Relaxed structures from a DFT study of Re on Si's site in SiC (P63mc)

They can include metastable forms and reference structures, such as a clean host or a free molecule. Learned potentials proposed many of the starting structures, and made any amorphous part.

A periodic cell (C48ReSi47, charge -2, net moment 1 μB), relaxed in HSE06 with forces of up to 0.14 eV/Å left:
96
Lattice="0 0 10.0772 9.2335 5.3309 0 0 10.6619 0" pbc="T T T"
Si 1.532 2.671 0.019
Si 4.618 2.679 0.008
Si 3.082 5.338 0.008
Si 6.163 5.345 0.005
Si 9.224 5.343 0.007
Si 1.535 8 0.004
Si 4.616 8.012 0.007
Si 7.692 7.996 0.007
Si 3.066 10.677 0.005
Si 6.15 10.669 0.005
Si 9.232 10.656 0.006
Si 7.7 13.332 0.006
C 7.589 8.042 1.836
C 9.213 15.891 1.836
C 1.638 2.732 1.86
C 6.152 5.338 1.893
C 3.092 5.358 1.892
C 1.541 7.981 1.89
C 4.586 8.012 1.892
C 3.073 10.671 1.892
C 6.136 10.685 1.891
C 9.231 10.665 1.892
C 4.641 13.339 1.892
C 7.686 13.307 1.892
Si 3.085 1.801 2.517
Si 1.555 4.45 2.517
Si 4.615 4.45 2.517
Si 3.071 7.118 2.515
Si 6.136 7.131 2.503
Si 1.52 9.769 2.508
Si 4.607 9.783 2.518
Si 7.672 9.771 2.507
Si 6.154 12.442 2.515
Si 9.229 12.438 2.517
Si 7.696 15.09 2.504
Re 0.002 1.785 2.606
C 3.086 1.79 4.418
C 7.697 4.449 4.41
C 1.546 4.454 4.419
C 4.618 4.451 4.414
C 0.002 7.113 4.414
C 3.081 7.118 4.413
C 6.156 7.119 4.41
C 1.539 9.778 4.409
C 4.616 9.784 4.415
C 7.691 9.781 4.409
C 6.16 12.449 4.413
C 0.014 1.792 4.644
Si 4.621 2.675 5.037
Si 0.002 5.33 5.031
Si 3.08 5.34 5.037
Si 6.165 5.344 5.029
Si 1.541 8.007 5.031
Si 4.622 8.005 5.033
Si 3.071 10.676 5.031
Si 6.159 10.671 5.031
Si 7.699 13.34 5.034
Si 0.008 0.022 5.054
Si 1.539 2.672 5.066
Si 7.711 8.002 5.053
C 4.624 2.678 6.927
C 0.001 5.337 6.922
C 3.085 5.343 6.927
C 6.156 5.339 6.92
C 1.543 7.997 6.922
C 4.613 8.008 6.924
C 3.078 10.671 6.922
C 6.151 10.676 6.921
C 7.696 13.33 6.925
C 1.567 2.689 6.961
C 7.671 8.019 6.95
C 0.002 10.643 6.951
Si 1.538 0.899 7.564
Si 0.001 3.558 7.564
Si 3.092 3.57 7.578
Si 6.163 3.565 7.56
Si 1.541 6.222 7.56
Si 4.622 6.232 7.559
Si 7.698 6.229 7.557
Si 0.005 8.878 7.568
Si 3.074 8.896 7.559
Si 6.145 8.904 7.569
Si 4.614 11.563 7.561
Si 7.696 11.553 7.559
C 7.686 6.223 9.44
C 0.003 8.87 9.441
C 6.136 8.907 9.442
C 1.541 0.894 9.451
C 3.096 3.572 9.453
C 6.163 3.563 9.455
C 1.542 6.221 9.455
C 4.62 6.234 9.455
C 3.073 8.895 9.454
C 9.232 8.896 9.45
C 4.613 11.565 9.455
C 7.694 11.554 9.454

A periodic cell (C48ReSi47, charge -1, net moment 2 μB), relaxed in HSE06:
96
Lattice="0 0 10.0772 9.2335 5.3309 0 0 10.6619 0" pbc="T T T"
Si 6.162 5.334 -0.001
Si 7.702 7.989 0.005
C 1.648 2.723 1.829
C 0.005 10.549 1.842
C 0.001 5.324 1.889
C 3.096 5.342 1.882
C 6.162 5.333 1.89
C 1.547 7.968 1.884
C 4.595 8.005 1.887
C 7.596 8.053 1.853
C 3.074 10.663 1.889
C 6.136 10.682 1.886
C 4.64 13.336 1.882
C 7.694 13.307 1.885
Re 0.019 1.785 2.532
Si 4.621 4.444 2.515
Si 1.56 4.453 2.517
Si 0 7.099 2.516
Si 3.078 7.106 2.514
Si 6.13 7.119 2.513
Si 1.542 9.738 2.519
Si 4.609 9.777 2.517
Si 7.668 9.793 2.519
Si 3.106 12.45 2.518
Si 6.157 12.441 2.514
Si 7.696 15.082 2.512
C 3.071 1.779 4.414
C 1.537 4.44 4.412
C 4.615 4.443 4.41
C 3.074 7.106 4.409
C 6.148 7.11 4.414
C 1.532 9.771 4.417
C 4.611 9.775 4.412
C 7.687 9.774 4.417
C 6.152 12.439 4.409
C 9.231 12.435 4.411
C 7.691 15.1 4.411
C 9.217 7.106 4.584
Si 4.614 2.666 5.034
Si 3.076 5.329 5.033
Si 6.158 5.333 5.033
Si 1.536 7.994 5.034
Si 4.613 7.997 5.034
Si 3.07 10.663 5.034
Si 6.151 10.663 5.035
Si 9.23 10.656 5.034
Si 7.692 13.326 5.032
Si 1.527 2.664 5.055
Si 9.222 5.33 5.064
Si 7.684 7.996 5.071
C 1.555 2.674 6.947
C 3.081 5.334 6.919
C 6.155 5.33 6.921
C 1.541 7.99 6.921
C 4.613 7.998 6.922
C 0 10.642 6.95
C 3.078 10.66 6.921
C 6.151 10.665 6.923
C 9.232 10.662 6.921
C 4.622 13.328 6.919
C 7.694 13.323 6.921
C 7.678 8.006 6.953
Si 0.001 3.556 7.561
Si 3.09 3.56 7.557
Si 1.541 6.215 7.554
Si 4.619 6.222 7.555
Si 7.694 6.218 7.561
Si 0.003 8.87 7.563
Si 3.076 8.884 7.556
Si 6.146 8.892 7.567
Si 1.542 11.549 7.56
Si 7.694 11.548 7.556
Si 4.615 11.553 7.555
Si 6.16 14.216 7.554
C 0.001 3.56 9.447
C 3.099 3.564 9.431
C 1.543 6.212 9.449
C 7.689 6.216 9.447
C 0.005 8.866 9.438
C 6.145 8.895 9.445
C 1.545 11.546 9.446
C 4.614 11.555 9.45
C 6.165 14.217 9.45
C 4.623 6.225 9.45
C 3.075 8.885 9.451
C 7.694 11.546 9.451
Si 1.542 2.666 10.06
Si 4.62 2.671 10.07
Si 0 5.324 10.076
Si 3.085 5.329 10.07
Si 9.23 5.335 10.074
Si 1.537 7.99 10.073
Si 4.617 8.002 10.075
Si 3.072 10.664 10.076
Si 6.15 10.662 10.075
Si 7.701 13.324 10.073

A periodic cell (C48ReSi47, net moment 3 μB), relaxed in HSE06 with forces of up to 0.15 eV/Å left:
96
Lattice="0 0 10.0772 9.2335 5.3309 0 0 10.6619 0" pbc="T T T"
Si -0.001 5.327 -0.001
Si 3.079 5.333 0.003
Si 3.075 10.663 -0.001
Si 4.62 13.327 0.003
C 7.586 8.024 1.824
C 9.203 15.886 1.824
C 1.628 2.717 1.884
C 0 5.327 1.891
C 3.081 5.344 1.89
C 6.142 5.323 1.886
C 1.537 7.986 1.886
C 4.594 8.002 1.887
C 3.075 10.663 1.89
C 6.146 10.666 1.886
C 4.629 13.323 1.89
C 7.688 13.305 1.887
Si 4.605 4.436 2.52
Si 1.552 4.464 2.539
Si 3.072 7.111 2.517
Si 6.116 7.099 2.512
Re 9.219 7.1 2.499
Si 1.543 9.755 2.518
Si 4.612 9.772 2.519
Si 7.68 9.786 2.518
Si 3.104 12.439 2.539
Si 6.155 12.432 2.517
Si 9.229 12.435 2.519
Si 7.666 15.075 2.512
C 1.547 4.449 4.428
C 4.616 4.442 4.414
C 7.697 4.443 4.409
C 0.002 7.108 4.413
C 3.081 7.11 4.411
C 6.157 7.109 4.408
C 1.54 9.772 4.411
C 4.618 9.775 4.413
C 7.694 9.775 4.411
C 3.088 12.442 4.428
C 6.16 12.44 4.411
C 0.033 1.796 4.523
Si 0.002 5.332 5.039
Si 3.085 5.338 5.044
Si 6.156 5.331 5.033
Si 1.543 7.994 5.036
Si 4.618 7.998 5.037
Si 3.081 10.662 5.039
Si 6.156 10.666 5.036
Si 4.627 13.33 5.044
Si 7.697 13.327 5.037
Si 1.565 2.68 5.075
Si 7.693 8.007 5.051
Si 0.008 10.655 5.051
C 0.001 5.331 6.925
C 3.083 5.334 6.93
C 6.155 5.33 6.918
C 1.542 7.993 6.921
C 4.616 7.998 6.923
C 7.689 8.003 6.933
C 0.003 10.653 6.934
C 3.079 10.662 6.925
C 6.155 10.666 6.921
C 4.623 13.329 6.93
C 7.696 13.325 6.923
C 1.56 2.677 6.956
Si 7.692 6.217 7.547
Si 0.005 3.556 7.56
Si 3.094 3.562 7.572
Si 1.542 6.218 7.558
Si 4.621 6.223 7.557
Si 0.003 8.873 7.553
Si 3.078 8.886 7.557
Si 6.149 8.893 7.553
Si 7.696 11.549 7.557
Si 1.544 11.552 7.56
Si 4.618 11.552 7.559
Si 6.161 14.217 7.557
C 7.682 6.212 9.434
C 0.003 8.867 9.433
C 6.141 8.896 9.433
C 3.09 3.56 9.459
C 1.54 6.217 9.454
C 4.617 6.223 9.452
C 3.076 8.886 9.452
C 9.232 8.886 9.452
C 1.539 11.547 9.452
C 7.695 11.548 9.452
C 4.616 11.552 9.454
C 6.159 14.213 9.452
Si 7.68 7.989 10.041
Si 9.22 15.983 10.041
Si 1.54 2.666 10.067
Si 6.151 5.328 10.072
Si 1.538 7.994 10.072
Si 4.614 8 10.074
Si 6.153 10.662 10.073
Si 7.696 13.324 10.074

A periodic cell (C48ReSi47, charge +3), relaxed in DD-RSH-CAM:
96
Lattice="0 0 10.0772 9.2335 5.3309 0 0 10.6619 0" pbc="T T T"
C 1.546 2.67 1.876
C 4.613 2.667 1.882
C 0 5.34 1.884
C 3.078 5.328 1.882
C 6.148 5.326 1.886
C 1.537 7.998 1.882
C 4.614 7.997 1.883
C 7.678 8.008 1.883
C 0.002 10.643 1.881
C 3.086 10.656 1.884
C 6.156 10.66 1.881
C 7.695 13.323 1.884
Si 4.604 4.435 2.529
Si 1.539 4.515 2.544
Si -0.001 7.12 2.529
Si 3.078 7.108 2.528
Si 6.088 7.072 2.545
Re 9.229 7.106 2.518
Si 1.603 9.733 2.544
Si 4.627 9.766 2.528
Si 7.691 9.849 2.544
Si 3.141 12.401 2.544
Si 6.156 12.438 2.528
Si 7.63 15.063 2.545
C 0 1.776 4.406
C 4.616 4.442 4.415
C 1.54 4.451 4.418
C 3.076 7.107 4.414
C 6.144 7.105 4.419
C 1.546 9.765 4.418
C 4.615 9.773 4.417
C 7.691 9.784 4.418
C 3.085 12.435 4.418
C 6.153 12.438 4.414
C 9.232 12.438 4.417
C 7.686 15.095 4.419
Si 1.614 2.709 5.061
Si -0.001 5.341 5.054
Si 3.091 5.34 5.05
Si 6.146 5.325 5.055
Si 1.54 7.979 5.05
Si 4.6 8.003 5.051
Si 7.617 8.041 5.06
Si -0.001 10.572 5.061
Si 3.086 10.656 5.054
Si 6.141 10.671 5.051
Si 4.631 13.334 5.05
Si 7.692 13.309 5.051
C 0 0.002 6.923
C 1.537 2.664 6.923
C 0 5.336 6.929
C 3.078 5.333 6.93
C 6.152 5.328 6.929
C 1.54 7.995 6.931
C 4.615 7.995 6.931
C 7.698 7.995 6.923
C 3.083 10.658 6.929
C 6.155 10.663 6.931
C 4.618 13.326 6.93
C 7.693 13.326 6.931
Si 0.002 3.567 7.538
Si 7.684 6.213 7.538
Si 1.552 11.544 7.537
Si 3.092 3.562 7.55
Si 1.542 6.22 7.56
Si 4.616 6.22 7.561
Si 0 8.87 7.55
Si 3.078 8.882 7.56
Si 6.144 8.892 7.55
Si 4.619 11.551 7.56
Si 7.694 11.551 7.561
Si 6.156 14.213 7.561
C 0.002 3.561 9.439
C 7.691 6.217 9.44
C 1.546 11.548 9.439
C 3.082 3.556 9.454
C 6.156 3.554 9.455
C 1.54 6.222 9.454
C 4.618 6.219 9.455
C 0.001 8.882 9.455
C 3.08 8.886 9.454
C 6.155 8.886 9.455
C 4.619 11.549 9.454
C 7.697 11.552 9.454
Si 1.541 2.666 9.986
Si 7.694 7.998 9.987
Si 0.001 10.66 9.987
Si 0.001 5.344 10.065
Si 3.076 5.338 10.067
Si 6.145 5.324 10.066
Si 1.546 7.996 10.067
Si 4.611 7.991 10.067
Si 3.09 10.655 10.065
Si 6.159 10.669 10.067
Si 4.622 13.321 10.067
Si 7.687 13.324 10.068

A periodic cell (C48ReSi47, charge +2, net moment 1 μB), relaxed in DD-RSH-CAM with forces of up to 0.23 eV/Å left:
96
Lattice="0 0 10.0772 9.2335 5.3309 0 0 10.6619 0" pbc="T T T"
C 1.555 2.677 1.845
C 4.614 2.671 1.885
C 0.003 5.337 1.89
C 3.081 5.327 1.885
C 6.154 5.33 1.888
C 1.546 7.987 1.886
C 4.612 7.999 1.887
C 7.664 8.042 1.886
C 0.024 10.612 1.888
C 3.086 10.661 1.889
C 6.151 10.673 1.887
C 7.695 13.32 1.887
Si 4.609 4.439 2.526
Si 1.542 4.491 2.54
Si 0.003 7.115 2.527
Si 3.08 7.104 2.526
Si 6.106 7.087 2.534
Re 9.223 7.103 2.52
Si 1.592 9.733 2.541
Si 4.625 9.772 2.527
Si 7.686 9.838 2.542
Si 3.121 12.417 2.538
Si 6.153 12.442 2.526
Si 7.652 15.071 2.534
C 1.538 4.443 4.42
C 4.613 4.44 4.415
C 3.075 7.106 4.414
C 6.142 7.104 4.417
C 9.229 7.105 4.444
C 1.543 9.767 4.423
C 4.615 9.773 4.417
C 7.691 9.779 4.424
C 3.079 12.437 4.418
C 6.153 12.437 4.414
C 9.232 12.437 4.417
C 7.685 15.095 4.416
Si 3.085 5.336 5.047
Si 6.145 5.324 5.049
Si 1.539 7.984 5.049
Si 4.603 8 5.046
Si 6.146 10.667 5.05
Si 4.625 13.33 5.047
Si 7.692 13.313 5.046
Si 1.582 2.688 5.062
Si 0 5.337 5.052
Si 7.635 8.018 5.06
Si 3.083 10.657 5.051
Si 9.224 15.928 5.06
C 1.541 2.665 6.933
C 0 5.332 6.931
C 3.079 5.332 6.928
C 6.154 5.329 6.929
C 9.232 5.33 6.93
C 1.54 7.993 6.932
C 4.615 7.996 6.93
C 7.694 7.995 6.93
C 3.08 10.66 6.93
C 6.154 10.664 6.932
C 4.619 13.326 6.928
C 7.694 13.325 6.93
Si 0.001 3.562 7.548
Si 1.547 11.545 7.548
Si 3.09 3.56 7.553
Si 1.542 6.218 7.562
Si 4.616 6.22 7.56
Si 7.687 6.214 7.551
Si 0.001 8.872 7.555
Si 3.078 8.883 7.561
Si 6.146 8.891 7.555
Si 7.694 11.55 7.562
Si 4.617 11.552 7.561
Si 6.157 14.214 7.56
C 3.088 3.559 9.446
C 9.232 8.888 9.446
C 1.542 11.545 9.446
C 6.157 3.554 9.456
C 1.54 6.217 9.456
C 4.618 6.22 9.456
C 7.693 6.218 9.452
C 0.002 8.877 9.456
C 3.079 8.886 9.456
C 6.15 8.89 9.455
C 7.696 11.55 9.456
C 4.617 11.551 9.455
Si 1.547 2.669 10.003
Si 7.687 8 10.016
Si 0 10.653 10.016
Si 0 5.338 10.073
Si 3.078 5.334 10.07
Si 6.148 5.326 10.071
Si 1.546 7.991 10.074
Si 4.611 7.994 10.073
Si 3.086 10.658 10.072
Si 6.156 10.67 10.074
Si 4.62 13.325 10.07
Si 7.69 13.323 10.072

A periodic cell (C48ReSi47, charge +1, net moment 2 μB), relaxed in DD-RSH-CAM with forces of up to 0.10 eV/Å left:
96
Lattice="0 0 10.0772 9.2335 5.3309 0 0 10.6619 0" pbc="T T T"
C 1.606 2.704 1.855
C 4.625 2.67 1.884
C -0.001 5.333 1.887
C 3.087 5.336 1.884
C 6.153 5.329 1.89
C 1.541 7.983 1.884
C 4.602 8 1.885
C 7.618 8.039 1.855
C -0.001 10.576 1.855
C 3.08 10.66 1.886
C 6.145 10.671 1.883
C 7.691 13.312 1.885
Si 4.613 4.441 2.523
Si 1.547 4.482 2.529
Si 3.077 7.107 2.522
Si 6.113 7.097 2.529
Re 9.23 7.106 2.52
Si 1.569 9.742 2.528
Si 4.617 9.771 2.521
Si 7.681 9.815 2.528
Si 3.116 12.426 2.529
Si 6.154 12.438 2.522
Si 9.231 12.44 2.522
Si 7.664 15.072 2.529
C 1.542 4.446 4.416
C 4.617 4.443 4.414
C -0.001 7.107 4.413
C 3.077 7.107 4.412
C 6.15 7.109 4.416
C 1.541 9.767 4.415
C 4.616 9.773 4.413
C 7.69 9.778 4.415
C 3.083 12.439 4.415
C 6.154 12.439 4.412
C 7.693 15.098 4.417
C 9.232 7.107 4.504
Si 4.623 2.669 5.042
Si 0 5.334 5.042
Si 3.084 5.335 5.042
Si 6.154 5.329 5.043
Si 1.54 7.989 5.041
Si 4.61 7.999 5.042
Si 3.081 10.66 5.042
Si 6.15 10.666 5.041
Si 7.693 13.319 5.042
Si 1.569 2.683 5.059
Si 7.665 8.014 5.059
Si 0.001 10.627 5.06
C 1.545 2.668 6.938
C 0 5.332 6.925
C 3.08 5.333 6.926
C 6.155 5.33 6.926
C 1.54 7.993 6.925
C 4.614 7.996 6.926
C 7.689 8.001 6.938
C 0.001 10.654 6.939
C 3.08 10.66 6.925
C 6.153 10.664 6.925
C 4.62 13.327 6.926
C 7.693 13.324 6.926
Si 0.001 3.56 7.552
Si 3.09 3.56 7.554
Si 1.541 6.218 7.557
Si 4.619 6.221 7.558
Si 7.691 6.217 7.551
Si 0.001 8.871 7.554
Si 3.077 8.884 7.557
Si 6.145 8.892 7.553
Si 1.546 11.547 7.551
Si 7.694 11.549 7.558
Si 4.617 11.552 7.557
Si 6.159 14.215 7.558
C 0.001 3.557 9.447
C 3.091 3.562 9.445
C 7.693 6.218 9.447
C 0 8.87 9.445
C 6.143 8.892 9.445
C 1.542 11.549 9.447
C 1.541 6.216 9.452
C 4.62 6.222 9.453
C 3.076 8.886 9.452
C 7.695 11.547 9.452
C 4.615 11.553 9.452
C 6.16 14.217 9.453
Si 1.548 2.671 10.028
Si 7.683 8.003 10.029
Si 0 10.648 10.029
Si 0 5.334 10.074
Si 3.081 5.336 10.073
Si 6.153 5.329 10.075
Si 1.542 7.991 10.072
Si 4.611 7.997 10.073
Si 3.08 10.66 10.073
Si 6.152 10.667 10.072
Si 4.622 13.327 10.072
Si 7.692 13.322 10.074

A periodic cell (C48ReSi47, net moment 1 μB), relaxed in DD-RSH-CAM with forces of up to 0.19 eV/Å left:
96
Lattice="0 0 10.0772 9.2335 5.3309 0 0 10.6619 0" pbc="T T T"
Si 6.157 5.332 0
Si 1.541 7.991 -0.001
Si 4.615 7.999 0.001
Si 6.152 10.666 0
Si 7.697 13.324 0
C 1.622 2.711 1.832
C 0 5.333 1.888
C 3.091 5.339 1.886
C 6.157 5.331 1.89
C 1.549 7.973 1.886
C 4.602 8.002 1.889
C 7.625 8.045 1.861
C 0.009 10.58 1.859
C 3.08 10.66 1.888
C 6.141 10.682 1.887
C 4.632 13.334 1.885
C 7.693 13.313 1.889
Re 0.029 1.794 2.548
Si 4.617 4.443 2.519
Si 1.552 4.465 2.517
Si 0 7.106 2.518
Si 3.079 7.105 2.518
Si 6.135 7.111 2.513
Si 1.553 9.742 2.52
Si 4.615 9.775 2.518
Si 7.674 9.801 2.519
Si 3.106 12.438 2.517
Si 6.155 12.442 2.518
Si 7.688 15.087 2.513
C 3.074 1.777 4.412
C 1.537 4.439 4.411
C 4.614 4.441 4.413
C 3.074 7.105 4.411
C 6.146 7.108 4.411
C 1.534 9.768 4.416
C 4.613 9.772 4.412
C 7.688 9.773 4.416
C 6.152 12.437 4.411
C 9.231 12.437 4.412
C 7.69 15.096 4.411
C 9.215 7.099 4.543
Si 4.617 2.666 5.036
Si 3.078 5.331 5.036
Si 6.155 5.33 5.035
Si 1.538 7.992 5.037
Si 4.61 7.996 5.036
Si 3.075 10.659 5.034
Si 6.151 10.663 5.037
Si 9.23 10.66 5.034
Si 7.691 13.322 5.036
Si 1.54 2.667 5.052
Si 7.67 7.998 5.064
Si 9.222 15.973 5.063
C 1.55 2.671 6.941
C 0 5.332 6.922
C 3.079 5.333 6.922
C 6.155 5.33 6.923
C 1.54 7.993 6.924
C 4.615 7.997 6.924
C 7.682 8.003 6.946
C 0 10.647 6.945
C 3.079 10.66 6.922
C 6.154 10.664 6.924
C 4.62 13.326 6.922
C 7.694 13.325 6.924
Si 0 3.558 7.554
Si 3.09 3.56 7.554
Si 1.541 6.218 7.556
Si 4.618 6.221 7.556
Si 7.692 6.217 7.556
Si 0.002 8.871 7.56
Si 3.078 8.884 7.557
Si 6.146 8.892 7.561
Si 1.543 11.547 7.554
Si 7.694 11.55 7.557
Si 4.617 11.551 7.557
Si 6.158 14.215 7.556
C 3.097 3.564 9.436
C 0.003 8.868 9.446
C 6.144 8.895 9.447
C 9.232 8.887 9.447
C 1.54 11.547 9.446
C 1.542 6.215 9.452
C 4.62 6.223 9.452
C 7.693 6.218 9.451
C 3.077 8.885 9.452
C 7.694 11.549 9.452
C 4.615 11.554 9.452
C 6.161 14.216 9.452
Si 1.555 2.674 10.032
Si 4.621 2.668 10.073
Si 3.082 5.333 10.074
Si 7.681 7.999 10.058
Si 3.075 10.662 10.075
Si 9.232 10.659 10.076
Si 9.229 15.979 10.056

A periodic cell (C48ReSi47, charge -1), relaxed in DD-RSH-CAM:
96
Lattice="0 0 10.0772 9.2335 5.3309 0 0 10.6619 0" pbc="T T T"
Si 4.623 2.679 0.003
Si 3.085 5.343 0.003
Si 6.161 5.343 0.006
Si 1.537 7.994 0.004
Si 4.609 8.01 0.004
Si 3.069 10.674 0.005
Si 6.146 10.674 0.004
Si 9.231 10.661 0.006
Si 7.696 13.326 0.005
C 1.635 2.73 1.851
C 4.643 2.684 1.889
C 6.158 5.341 1.893
C 3.099 5.356 1.89
C 1.544 7.977 1.889
C 4.591 8.013 1.89
C 7.603 8.049 1.851
C 3.073 10.671 1.891
C 6.134 10.689 1.889
C 9.231 10.665 1.892
C 7.69 13.31 1.891
C 9.226 15.899 1.851
Si 3.103 1.793 2.513
Si 1.558 4.468 2.513
Si 4.622 4.455 2.52
Si 3.076 7.117 2.521
Si 6.134 7.128 2.512
Si 1.535 9.757 2.513
Si 4.606 9.784 2.519
Si 7.67 9.789 2.513
Si 6.155 12.446 2.521
Si 9.231 12.437 2.519
Si 7.693 15.089 2.512
Re 0.018 1.793 2.587
C 3.08 1.789 4.415
C 1.542 4.45 4.415
C 7.699 4.448 4.415
C 4.62 4.452 4.416
C 0 7.113 4.415
C 3.078 7.116 4.415
C 6.155 7.121 4.414
C 1.537 9.778 4.414
C 4.614 9.784 4.415
C 7.69 9.781 4.414
C 6.157 12.448 4.415
C 9.231 7.115 4.611
Si 4.619 2.675 5.036
Si 0 5.332 5.034
Si 3.079 5.339 5.036
Si 6.164 5.344 5.033
Si 1.539 8.005 5.035
Si 4.618 8.006 5.035
Si 3.073 10.674 5.034
Si 6.156 10.67 5.034
Si 7.697 13.336 5.036
Si 0.003 0.01 5.065
Si 1.539 2.673 5.066
Si 7.697 8.005 5.065
C 4.622 2.676 6.925
C 0 5.337 6.925
C 3.083 5.342 6.925
C 6.157 5.34 6.924
C 1.54 7.999 6.925
C 4.612 8.007 6.924
C 3.077 10.671 6.925
C 6.151 10.673 6.924
C 7.694 13.33 6.926
C 1.556 2.683 6.958
C 7.676 8.016 6.958
C 0.001 10.649 6.958
Si 1.539 0.896 7.565
Si -0.001 3.561 7.565
Si 3.091 3.569 7.565
Si 6.161 3.563 7.557
Si 1.541 6.223 7.557
Si 4.62 6.232 7.557
Si 7.695 6.228 7.563
Si 0.002 8.878 7.565
Si 3.075 8.894 7.558
Si 6.144 8.901 7.565
Si 4.615 11.562 7.558
Si 7.694 11.554 7.557
C 3.099 3.575 9.446
C 0 8.865 9.445
C 6.131 8.907 9.445
C 1.537 0.896 9.457
C 6.164 3.564 9.453
C 1.541 6.219 9.453
C 4.621 6.234 9.453
C 7.693 6.227 9.454
C 3.069 8.895 9.453
C 9.231 8.892 9.457
C 4.611 11.565 9.453
C 7.692 11.551 9.453
Si 1.554 2.683 10.065
Si 7.672 8.012 10.069
Si 9.228 15.979 10.068

A periodic cell (C48ReSi47, charge -3, net moment 2 μB), relaxed in DD-RSH-CAM with forces of up to 0.13 eV/Å left:
96
Lattice="0 0 10.0772 9.2335 5.3309 0 0 10.6619 0" pbc="T T T"
Si 1.537 2.666 0.02
Si 4.622 2.674 0.007
Si 0 5.319 0.004
Si 3.088 5.332 0.008
Si 6.165 5.336 0.006
Si 9.232 5.336 0.008
Si 1.535 7.995 0.004
Si 4.62 8.003 0.011
Si 7.697 7.993 0.006
Si 3.066 10.668 0.004
Si 6.152 10.659 0.004
Si 7.703 13.327 0.011
C 1.661 2.737 1.846
C 7.587 8.041 1.825
C 9.218 15.877 1.828
C 0 5.328 1.889
C 6.147 5.325 1.885
C 3.091 5.356 1.891
C 1.542 7.974 1.888
C 4.594 7.998 1.893
C 3.076 10.664 1.889
C 6.138 10.676 1.888
C 4.646 13.325 1.89
C 7.685 13.307 1.893
Si 3.083 1.795 2.509
Si 1.556 4.438 2.509
Si 4.614 4.441 2.504
Si 7.706 4.455 2.508
Si 3.074 7.113 2.508
Si 6.172 7.112 2.507
Si 1.518 9.764 2.496
Si 4.608 9.77 2.51
Si 7.674 9.758 2.495
Si 6.158 12.433 2.508
Si 9.226 12.433 2.51
Re 0.004 1.778 2.599
C 3.079 1.778 4.412
C 1.539 4.443 4.413
C 4.615 4.441 4.406
C 3.074 7.106 4.408
C 6.146 7.108 4.41
C 1.53 9.771 4.402
C 4.61 9.77 4.409
C 7.688 9.766 4.402
C 6.153 12.435 4.408
C 9.228 12.435 4.409
C 7.691 15.095 4.41
C 9.232 7.107 4.649
Si 4.614 2.664 5.03
Si 3.076 5.327 5.03
Si 6.165 5.335 5.025
Si 9.223 5.348 5.046
Si 1.535 7.998 5.022
Si 4.616 7.991 5.028
Si 7.704 7.977 5.045
Si 9.23 10.649 5.023
Si 3.066 10.665 5.023
Si 6.156 10.656 5.022
Si 7.691 13.328 5.028
Si 1.527 2.657 5.054
C 3.08 5.335 6.921
C 6.156 5.33 6.917
C 1.542 7.99 6.914
C 4.61 7.996 6.92
C 7.669 8.015 6.949
C 0.005 10.631 6.95
C 3.077 10.66 6.916
C 6.151 10.666 6.913
C 9.231 10.662 6.916
C 4.622 13.327 6.921
C 7.693 13.321 6.92
C 1.567 2.682 6.955
Si 1.539 0.891 7.56
Si 0.001 3.552 7.559
Si 3.095 3.563 7.574
Si 6.16 3.555 7.558
Si 1.539 6.216 7.556
Si 4.621 6.22 7.558
Si 7.7 6.222 7.551
Si 0.004 8.868 7.567
Si 3.075 8.886 7.558
Si 6.143 8.895 7.567
Si 7.693 11.546 7.558
Si 4.614 11.552 7.556
C 0.006 3.56 9.445
C 3.104 3.569 9.444
C 7.691 6.217 9.437
C 0.004 8.861 9.437
C 6.136 8.9 9.437
C 1.547 11.553 9.446
C 1.545 6.215 9.451
C 4.624 6.229 9.451
C 3.075 8.887 9.452
C 7.695 11.546 9.452
C 4.616 11.558 9.451
C 6.169 14.217 9.451
